DFT results

| Compound | Space group | Theory | Calculated band gap [eV] |
|---|---|---|---|
| Cs2CuCl4 | Pnma | DFT-HSE06 | 2.55 |
| Tc2NaBr8 | P-1, no. 2 | DFT-HSE06 | 1.17 |
| chalcopyrite ZnGeSb2 | - | DFT-HSE06 | 0.60 |
| PdFeCaGe2 | I-4m2, no. 119 | DFT-r2SCAN | 0.00 |
| Cr2CeCsO8 | C2/m, no. 12 | DFT-HSE06 | 1.92 |
| PdY2Te3 | Pnma, no. 62 | DFT-HSE06 | 0.64 |
| RaF4 | R-3m | DFT-HSE06 | 2.98 |
| LiTlCoF6 | P42nm | r²SCAN+U | 1.81 |